| Crystal | Space group | Case | Functional | Remark | Result |
|---|---|---|---|---|---|
| Cd2 Hg1 Se1 Te2 | Cmc2₁, no. 36 | Cl_Se defect, 1 in every 6 substituted | r2SCAN | - | cell parameter a 13.67 Å; unit-cell edge length b 7.942 Å; c 7.472 Å; average nearest-neighbor distance at the 4-coordinate dopant site 3.035 Å; ΔV_atom/V_atom 1.898 % |
| Ca1 F6 In1(001) | Fm3̄m, no. 225 | 8.6 Å thick film | PBEsol | - | surface energy 0.26 J m-2 |
| Bi3 In1 Se6 | Cm, no. 8 | Hf_Bi defect (site 1 of 3), 1 in every 9 substituted | HSE06+D3(BJ) | doubtful: it includes the strain energy of another functional's geometry | ΔE_sub -2.20 eV |
| In2 Pd2 Zn1 | P4/mbm, no. 127 | - | PBEsol | - | density of states within about 0.2 eV of the Fermi energy 0.251 states/eV per atom |
| Ba2IrCu | R3m | - | rev-vdW-DF2 | - | density of states within about 0.4 eV of the Fermi energy 0.701 states/eV per atom |
| Be1 Cd1 P4 Si1 Sn1 | I4̄, no. 82 | - | MS2 | - | directionally averaged hole effective mass (harmonic mean) 0.284 m_0 |
| HfNb2Sn | P21/m | (010) surface, 3.6 Å film | HSE12s | doubtful: it includes the strain energy of another functional's geometry | surface energy 2.08 J m-2 |
| Ca2Rh2SiGeN2 | P21/m | - | PBEsol | - | E_form -0.94 eV atom⁻¹ |
| B4 Hf1 Nb2 | Immm, no. 71 | - | r2SCAN | - | mean atomic volume 10.8 Å³ per atom |
| Br2 Co1 Cr1 S2 | P2₁/m, no. 11 | sheet, layer count 2 | r2SCAN+rVV10 | - | mean nearest-neighbour (NN) spacing 2.339 Å; thickness between the outermost atoms 13.72 Å; average interlayer spacing 7.989 Å |
| Ga2 Mg1 Ti1 | P4/mmm, no. 123 | Sn_Mg defect, 1 in every 8 substituted | optB88-vdW | - | density of states within about 0.4 eV of the Fermi energy 0.452 states/eV per atom |
| In5 Ti2 | P4/mbm, no. 127 | Zr_Ti defect, 1 in every 8 substituted | PET-MAD-S 1.6 (machine-learned potential) | - | ΔE_sub -0.40 eV |
| Bi2 Ge1 Te4 | R3̄m, no. 166 | Sc_Ge defect, 1 in every 4 substituted | HSE06 | doubtful: it includes the strain energy of another functional's geometry | ΔE_sub -2.58 eV |
| ordered GaTe₀.₅S₀.₅ | - | neutral S_Te defect in a sheet, periodic cell with 32 atoms | PBEsol | doubtful | ionization potential 5.64 eV |
| B1 Rh6 Sc2 | Fm3̄m, no. 225 | - | r2SCAN+SOC | - | density of states within about 0.4 eV of the Fermi energy 0.699 states/eV per atom |
| Al2 Ni2 Y1 | I4/mmm, no. 139 | - | vdW-DF3-opt1 | - | density of states within about 0.2 eV of the Fermi energy 0.665 states/eV per atom |
| Ta3Nb4CN6 | P3m1 | - | r2SCAN | - | density of states within about 0.4 eV of the Fermi energy 0.253 states/eV per atom |
| Au1 Si1 Sr1 | P6̄m2, no. 187 | - | rev-vdW-DF2 | doubtful | density of states within about 0.4 eV of the Fermi energy 0.521 states/eV per atom |
| B1 Ca1 N3 Sr2(110) | P4/mmm, no. 123 | 7.8 Å thick film | HISS | - | calculated smallest direct gap 2.069 eV |
| Ba1 Pt1 Zn1 | P6₃/mmc, no. 194 | Al_Zn defect, 1 in every 12 substituted | HSE06 | - | ΔE_sub -0.25 eV |
| Ga6 In1 N7 | R3, no. 146 | - | PBEsol | - | calculated width of the largest electronic gap close to E_F 1.291 eV; calculated HOMO-LUMO energy gap ΔE_HL 1.291 eV |
| Pd1 Pt2 Sr6 | - | (10-10) film, film thickness ~13 Å, plane indexed on the ordered lattice, Cu replacing the outermost Pt atoms | PBEsol | - | WF 2.74 eV |
| Al5 As5 Ga1 Sb1 | P3m1, no. 156 | neutral V_As defect (site 2 of 5), 48 atoms per supercell, pure elements as reference | GAM | doubtful | E_f 2.63 eV |
| ordered Sr₀.₅Ca₀.₅Bi₃ | P4/mmm, no. 123 | Cd_Bi defect (next to 8 Bi and 4 Sr), 1 in every 24 substituted | AM05 | doubtful: it includes the strain energy of another functional's geometry | ΔE_sub 0.28 eV |
| Au3GeSb | P-1 | - | PBEsol | - | K_0 89 GPa |
| I3 Ru1 Y3 | P2₁/m, no. 11 | La_Y defect (12-fold site), 1 in every 12 substituted | r2SCAN | - | calculated HOMO-LUMO energy gap ΔE_HL 0.000 eV |
| Co2 Fe1 Mn1 Ni8 | P3̄1m, no. 162 | - | PBEsol+DMFT | - | maximum dynamically screened moment of a d shell in the paramagnetic state 3.212 μB; maximum instantaneous local moment of a d shell 3.459 μB |
| cubic CaZrF₆ | - | - | LDA | - | mean atomic volume 18.5 Å³ per atom |
| Ca6 Ni1 Sb2(101̄0) | P6̄2m, no. 189 | 7.1 Å thick film | PBEsol | - | surface energy 0.65 J m-2 |
| Cd6 Hg1 S3 Te4 | R3m, no. 160 | neutral V_Te defect (site 2 of 4), periodic cell with 42 atoms | optB88-vdW | - | calculated HOMO-LUMO energy gap ΔE_HL 0.024 eV |
| Al4 Au2 Ca2 Pd1 Pt1 | Amm2, no. 38 | - | HSE06 | - | mean atomic volume 19.8 Å³ per atom |
| Sr8AsP5 | I-4 | - | PBEsol | - | elastic stiffness constant C33 90.13 GPa; elastic stiffness constant C44 18.42 GPa; Poisson's ratio (Hill) 0.273 |